First-principles data

EAM (force field) gives orthorhombic ZrPd₆Pt₂ (Immm) a VRH shear modulus G of 38.01 GPa, a Young's modulus (Voigt–Reuss–Hill average) of 107.2 GPa, a max. Γ phonon freq. (computed cell) of 216.2 cm-1, a ZrPt₈–ZrPd₈ mixing energy (I4/mmm endmembers as reference) of 10.68 meV per atom, a Poisson's ratio (Hill) of 0.410 and an aggregate compressional wave velocity VP of 4.355 km/s.
OFR2 predicts that tetragonal VCrNi₈ (P4/m) has a volume of 10.5 A^3/atom.
r²SCAN gives trigonal HfZr₂C₃ (P3m1) (+1.6% biaxial strain in the (0001) plane) a lowest zone-center optical phonon frequency (negative if imaginary) of 85.19 cm-1.
optPBE-vdW predicts that LaInAl (P63/mmc) (remark: doubtful) has a density of states within about 0.2 eV of the Fermi energy of 0.632 states/eV per atom.
GGA-PBEsol gives AlBP2 (Pmn21) (+2.25% uniaxial strain along [100]) an E_strain of 4.664 meV per atom and a σ (uniaxial, tension positive) of 4.241 GPa.
r²SCAN gives trigonal LaCu₂InO₄ (P3̄m1) (-1.5% biaxial strain in the (0001) plane) a volume of 15.7 A^3/atom.
PET-OMat-S (machine-learned potential) gives rhombohedral CaPd₂Sn (R3̄m) a lowest zone-center optical phonon frequency (negative if imaginary) of 72.06 cm-1.
r²SCAN predicts that tetragonal CaPdIn₅ (P4/mmm) has a theoretical density of 7.194 g/cm³, an average distance from each atom to its closest neighbor of 2.927 Å, a lattice parameter along the a axis of 4.721 Å, a cell parameter along the c axis of 7.464 Å and an average distance from the Pd site to its 8 nearest neighbors of 2.801 Å.